[rev-vdW-DF2] Q³ α-cristobalite SiO2(101) surface (4.9 SiOH nm⁻²), band of the C-C stretch of CH3 bonded to C (mixed with the rock of CH3 bonded to C; the higher in wavenumber of 2 such; one mode per cell) at the reacting site after the step O-HfCl3* + iPrOH → O-HfCl2(OiPr)* + HCl (earlier: HfCl4 binds at O-H and loses Cl as HCl), cell area 1.6 nm² (remark: the product may have lower forms): avg. bond length (stretching bonds) = 1.523 Å